First-principles data

SG4 gives the MgZn₄Se₄Te (010) surface (Imm2, No. 44) (8.2 Å thick) a valence band maximum below the vacuum level of 5.33 eV.
HSE06+D3(BJ) predicts that P_{S} (site 2 of 2) in HfSn₄S₂Se₈ (P3m1, No. 156) (doped with 25% phosphorus) (remark: doubtful: the cells may differ in a second way, such as a distortion that only some of them made, so their differences needn't come from the stated change) has a theoretical HOMO-LUMO gap of 0.000 eV.
r²SCAN predicts that the SrCaZn₂Sn₂ (112̄0) surface (P3m1, No. 156) (9.3 Å thick) has an EA of 3.31 eV.
LDA predicts that neutral v_{Se} (site 5 of 7) in SnPt₃SSe₇ (P3m1, No. 156) (48-atom simulation cell) has a D(E) averaged from about 0.4 eV below to about 0.4 eV above EF of 0.243 states/eV per atom.